Computed values

According to r2SCAN meta-GGA, a Zn atom (bonded to 4 O; 2.51 Å from the defect) at interstitial H (charge +1; as a hydroxyl; nearest metals Zn at 2.5 Å, In at 2.6 Å, Ga at 2.6 Å, Zn at 2.6 Å and Zn at 2.8 Å) in low-density amorphous structure of InGaZnO4 at 4.75 grams per cubic centimetre (remark: not checked against measurements; a learned potential made the glass; includes a lasting rearrangement of the glass; without the cell's charged background, about 0.2 eV higher per unit of positive charge; with the core hole its sign may differ) has an initial-state Zn 1s binding-energy shift (relative to its element's mean in the defect-free film) of 0.46 eV and an initial-state Zn 1s binding-energy shift (relative to the same atom without the defect) of 0.04 eV.